DFT results

YPdPt$_2$Ge$_2$ (yttrium palladium platinum germanide) in #164; r²SCAN; average QTAIM atomic volume of Y: 15.0 Å³; average QTAIM atomic volume of Pd: 15.6 Å³; average QTAIM atomic volume of Pt: 22.7 Å³; average QTAIM atomic volume of Ge: 15.0 Å³
Ca$_3$ZnMnO$_6$ (calcium zinc manganese oxide) in #167; r2SCAN+U; electron DOS mass m$_{de}$: 9.7 mₑ; CB effective density of states at 300 K: 7.6e+20 cm^-3; energy separation to the next conduction band of the same spin: 0.00 eV; m$_h$*: 3.9 mₑ; DOS effective mass m*$_{DOS}$ (holes): 11 mₑ; effective density of states in the valence band at 300 K: 9.1e+20 cm^-3
BaYSe$_2$F in #123; r2SCAN+rVV10; electron band mass: 0.36 mₑ
EuMoO$_4$F in #14; r²SCAN; Eu magnetic moment: 5.91 μB
CsYSeS in P63mc; r2SCAN+rVV10; conduction-band effective mass parallel to the ab plane: 0.49 mₑ; effective electron mass in the c direction: 0.56 mₑ
quadruple perovskite PrMn$_7$O$_{12}$ in #12; r2SCAN+U; lightness (L*): 40; redness (a*): -1; CIELAB yellow-blue coordinate b*: -4; chroma in the CIE L*a*b* colour space: 4
Mn2TiO4 in P4322; r2SCAN+U shifted to the HSE06 gap; ordinary refractive index at 589 nm: 2.25; n (E ∥ c, λ = 589 nm): 2.23
Rb$_3$KAu$_6$S$_5$ (rubidium potassium gold sulfide) in #157; r2SCAN+rVV10; m$_h$* (ab plane): 4.2 mₑ; c-axis hole mass m$_h$,c: 2.1 mₑ
Cr$_7$TiO$_{12}$ (chromium titanium oxide) in #1; r2SCAN+U; electron band mass: 3.30 mₑ
intermetallic CaAu$_2$Ga in #62; r²SCAN; width of the photon-energy range with hyperbolic dispersion: 0.00 eV; average interband dielectric loss factor ε″ over the 800–2500 nm band: 39
YCoRhSi$_2$ (yttrium cobalt rhodium silicide) in #119; r²SCAN (remark: metallic, and in good metals electrons carry most of the heat); bulk-to-shear modulus ratio: 1.61; longitudinal wave speed c$_L$: 6.65 km s⁻¹; transverse acoustic velocity: 3.87 km s⁻¹; Debye-averaged speed of sound: 4.30 km s⁻¹; Debye temperature θ$_D$: 514 K; κ$_{ph}$,min: 1.3 W/m·K
intermetallic ScTaPt$_4$ in #12; r²SCAN; ħω_p (intraband, unscreened): 4.78 eV; lowest of the three principal unscreened plasma energies: 3.37 eV; lowest bulk plasmon energy: 12.08 eV; solar absorptance at zero transmittance: 45 %; T$_{lum}$ (film thickness 10 nm): 26 %; width of the photon-energy range with hyperbolic dispersion: 0.00 eV
LaFe$_2$SiN in #63; r²SCAN (remark: metallic, and in good metals electrons carry most of the heat); bulk-to-shear modulus ratio: 1.54; longitudinal wave speed c$_L$: 6.11 km s⁻¹; transverse acoustic velocity: 3.60 km s⁻¹; Debye-averaged speed of sound: 3.99 km s⁻¹; Debye temperature θ$_D$: 482 K; κ$_{ph}$,min: 1.2 W/m·K
intermetallic ZrTi$_3$ in #63; r²SCAN (remark: metallic, and in good metals electrons carry most of the heat); bulk-to-shear modulus ratio: 2.37; longitudinal wave speed c$_L$: 5.72 km s⁻¹; transverse acoustic velocity: 2.97 km s⁻¹; Debye-averaged speed of sound: 3.32 km s⁻¹; Debye temperature θ$_D$: 371 K; κ$_{ph}$,min: 0.91 W/m·K
Zr$_{10}$Ga$_6$C (zirconium gallium carbide) in #162; r²SCAN; formation energy: -0.68 eV atom⁻¹
FeB-type HfSi in #62; r²SCAN; ε$_2$ at 0.5 eV excluding the intraband (Drude) term: 61; ε$_2$ at 0.75 eV excluding the intraband (Drude) term: 50; ε$_2$ at 1 eV excluding the intraband (Drude) term: 39; ε$_2$ at 1.25 eV excluding the intraband (Drude) term: 32; ε$_2$ at 1.5 eV excluding the intraband (Drude) term: 26; ε$_2$ at 2 eV excluding the intraband (Drude) term: 19
intermetallic Au$_3$In$_2$Sn$_2$ in #12; r²SCAN; ω$_p$: 6.57 eV; Fermi-surface rms average of v$_F$: 10.6 ×10⁵ m/s; product of electrical resistivity ρ and carrier mean free path λ: 12.7 ×10⁻¹⁶ Ω m²; ħω_p,min: 5.22 eV; ω$_p$,max: 7.18 eV; figure of merit ρλ along the optimal transport axis: 10.9 ×10⁻¹⁶ Ω m²
tetragonal CaMnO$_3$; r²SCAN; mean Mn spin moment together with the spin it induces in its surroundings: 2.93 μB
intermetallic BaPdAl$_3$ in #63; r²SCAN; B$_0$: 65 GPa
intermetallic Ca$_2$PdPt$_3$Al$_4$ in #115; r²SCAN; electronic DOS at the Fermi energy: 0.44 per eV per atom
Cd2UO5 in C2/c; r²SCAN; effective electron mass in the c direction: 16 mₑ
cubic Cs$_2$AgCrCl$_6$; r2SCAN+U+rVV10; electron DOS mass m$_{de}$: 0.87 mₑ; CB effective density of states at 300 K: 2e+19 cm^-3; energy separation to the next conduction band of the same spin: 0.44 eV; m$_h$*: 0.92 mₑ; DOS effective mass m*$_{DOS}$ (holes): 5.9 mₑ; effective density of states in the valence band at 300 K: 3.6e+20 cm^-3
Mo$_4$N$_3$ (molybdenum nitride) in #44; r²SCAN; ω$_p$: 4.24 eV; Fermi-surface rms average of v$_F$: 4.32 ×10⁵ m/s; product of electrical resistivity ρ and carrier mean free path λ: 12.5 ×10⁻¹⁶ Ω m²; ħω_p,min: 3.10 eV; ω$_p$,max: 4.72 eV; figure of merit ρλ along the optimal transport axis: 10.0 ×10⁻¹⁶ Ω m²
Y$_8$C$_3$Se$_4$S in #166; r²SCAN; elastic constant C$_{11}$: 190 GPa; elastic constant C$_{12}$: 48.6 GPa; elastic constant C$_{13}$: 58.2 GPa; elastic constant C$_{33}$: 181 GPa; elastic constant C$_{44}$: 76.5 GPa; elastic constant C$_{14}$: -16.5 GPa
Mn(N$_2$H$_5$)$_2$(SO$_4$)$_2$ in #2; r2SCAN+U+rVV10; magnetic moment: 0.00 Bohr magnetons per atom
Sc$_2$C (scandium carbide) in #162; r²SCAN; ħω_p (intraband, unscreened): 1.92 eV; lowest of the three principal unscreened plasma energies: 1.76 eV; lowest bulk plasmon energy: 15.21 eV; solar absorptance at zero transmittance: 57 %; T$_{lum}$ (film thickness 10 nm): 40 %; width of the photon-energy range with hyperbolic dispersion: 0.00 eV
Ba6N2Te3 in R-3c; HSE; theoretical band-gap energy: 2.41 eV
Na$_5$AgBr$_6$ (sodium silver bromide) in #12; r2SCAN+rVV10 shifted to the HSE06 gap; direct absorption onset at α = 1 μm⁻¹: 5.11 eV; theoretical absorption onset energy minus bandgap: 0.86 eV; direct absorption onset at α = 10 μm⁻¹: 5.95 eV; linear absorption coefficient (direct transitions, 589 nm): 0.00 per μm; limiting efficiency of a 0.5-micrometre-thick solar cell based on the direct absorption spectrum: 0.0 %
Ba$_3$OSe$_2$ in #15; r2SCAN+rVV10; average QTAIM atomic volume of Ba: 28.7 Å³; average QTAIM atomic volume of O: 18.6 Å³; average QTAIM atomic volume of Se: 45.0 Å³
AgSbSe$_2$ in #8; r2SCAN+rVV10; bandgap calculated with spin–orbit coupling (SOC): 0.00 eV [experiment: AgSbSe2 (Fm-3m): band gap = 0.58 eV (298 K)]
CaIrSi$_2$ (calcium iridium silicide) in #63; r²SCAN; average QTAIM atomic volume of Ca: 13.5 Å³; average QTAIM atomic volume of Ir: 25.5 Å³; average QTAIM atomic volume of Si: 17.0 Å³
NaAgBrCl in #187; r2SCAN+rVV10; nearest-neighbour bond length d(Ag–Br): 2.69 Å; nearest-neighbour bond length d(Na–Cl): 2.69 Å